Calculated properties

PBE0-D3(BJ)//ωB97X-D3(BJ) gives the gas-phase ion-pair formation e⁻ + SiCpMe → SiCp⁺ + CH3⁻ + e⁻ (remark: not checked against measurements) a thermochemical threshold energy at 0 K of 7.93 eV.